When TaSiC$_{2}$ in P6$_{3}$mc is calculated with GGA-PBEsol, the lowest zone-centre optic mode frequency (negative when imaginary) is 54.10 cm⁻¹.
When Cd3HgS2Se2 in Cm is calculated with Stillinger-Weber (force field), the lowest zone-centre optic mode frequency (negative when imaginary) is 64.64 cm⁻¹.
When HfTiGeSi$_{3}$ in C2 is calculated with MACE-MPA-0 (machine-learned potential), the lowest zone-centre optic mode frequency (negative when imaginary) is 109.2 cm⁻¹.
When K$_{2}$Sn$_{2}$CTe in P3m1 is calculated with PET-OMat-S (machine-learned potential), the lowest zone-centre optic mode frequency (negative when imaginary) is 26.55 cm⁻¹.
We ran GGA-PBEsol on Al$_{5}$PAs$_{3}$Sb in Cm and found that its lowest zone-centre optic mode frequency (negative when imaginary) is 60.99 cm⁻¹.
When HfZrTiN$_{3}$ in Imm2 is calculated with PET-MAD-S 1.6 (machine-learned potential), the lowest zone-centre optic mode frequency (negative when imaginary) is 139.6 cm⁻¹.
We ran GGA-PBE on Mg$_{2}$CdHgTe$_{4}$ in Cm and found that its lowest zone-centre optic mode frequency (negative when imaginary) is 24.53 cm⁻¹.
We ran Stillinger-Weber (force field) on Zn$_{5}$S$_{4}$Te in I$\bar{4}$m2 and found that its lowest zone-centre optic mode frequency (negative when imaginary) is 52.01 cm⁻¹.
When PbCdSeTe in R3m is calculated with GGA-PBE, the lowest zone-centre optic mode frequency (negative when imaginary) is 42.64 cm⁻¹.
We ran PET-MAD-S 1.6 (machine-learned potential) on In$_{3}$PAsSb in Imm2 and found that its lowest zone-centre optic mode frequency (negative when imaginary) is 47.22 cm⁻¹.
We ran MACE-MPA-0 (machine-learned potential) on In$_{2}$AlPAs$_{2}$ in Imm2 and found that its lowest zone-centre optic mode frequency (negative when imaginary) is 61.68 cm⁻¹.
We ran GGA-PBE on InAlSbBi in R3m and found that its lowest zone-centre optic mode frequency (negative when imaginary) is 33.07 cm⁻¹.